Calculated properties

r²SCAN+rVV10//rev-vdW-DF2 run on surface step (CH₃)₃CN* + O* → CH₃C(CH₂)(CH₃)N* + OH* on the (321) face of molybdenum (remark: the same calculation in rev-vdW-DF2 missed its lab check) finished: transition-state energy relative to the separately adsorbed reactants = 1.40 eV
RPBE//rev-vdW-DF2 run on c-[CCHCH₂CH(O)CHCH]* + O* → c-[CCHCHCH(O)CHCH]* + OH* on Ru(101̄5) finished: transition-state energy relative to the separately adsorbed reactants = 1.71 eV
r²SCAN+rVV10//rev-vdW-DF2 run on surface step CH₂CHCO* + O* → CHCHCO* + OH* on the (111) face of rhodium (remark: the same calculation in rev-vdW-DF2 missed its lab check; the slab's lower magnetic state isn't used) finished: transition-state energy relative to the separately adsorbed reactants = 1.58 eV
optB88-vdW//rev-vdW-DF2 run on IrF₆* + AlH₂* → IrF₅* + AlH₂F* on Ir(111) (remark: the same calculation in rev-vdW-DF2 missed its lab check; a bond is so stretched that an adsorbate may be little more than its pieces; a lower path, on which other bonds change too, may exist) finished: transition-state energy relative to the separately adsorbed reactants = 0.22 eV
RPBE//rev-vdW-DF2 run on the reaction AlH3* + ScBr3* → AlH3Br* + ScBr2* on Al/Sc-terminated Al3Sc(111) (remark: the saddle is only one stage's, and another may be higher; DFT didn't follow the whole path; the top lies below the separated reactants or products) finished: transition-state energy relative to the separately adsorbed reactants = 0.58 eV
optB88-vdW//rev-vdW-DF2 run on reaction Mo((CH3)3CNH)(NH2)* + H* → Mo(NH2)* + (CH3)3CNH2* on Mo/N-terminated β-Mo2N(001) (remark: the same calculation in rev-vdW-DF2 missed its lab check; the program warned about an electronic state; only an estimate, as no saddle converged) finished: transition-state energy relative to the separately adsorbed reactants = 1.83 eV